First-principles data

[HSE06-D3(BJ)//r2SCAN+rVV10] H-terminated Si(110) (one H per surface Si atom), etch step (*Si)SiF3 + HF(g) → *SiH + SiF4(g) (HF breaking the last Si-Si back bond; once the site has reacted with 2 HF), 1.25 nm² slab model (remark: its k-points omit Γ, so the gap may be too wide): calculated gap of the thin slab with its surface states (before the step) = 2.50 eV, highest occupied level of the slab (before the step, relative to vacuum) = -5.80 eV, lowest unoccupied level of the slab (before the step, relative to vacuum) = -3.30 eV, calculated gap of the thin slab with its surface states (at the transition state) = 2.39 eV
[r2SCAN+rVV10] hydroxylated α-cristobalite SiO2(101) (4.9 OH/nm², single silanols), etch step (*O)SnF3 + HF(g) + H2O(g) → *OH + H2O(g) + SnF4(g) (HF breaking the last Sn-O back bond, with H2O as the proton's relay; once the site has reacted with 2 HF; Sn in place of the reacting Si atom; the site also has a dative bond to *OH), 1.63 nm² slab model: calculated gap of the thin slab with its surface states (before the step) = 5.62 eV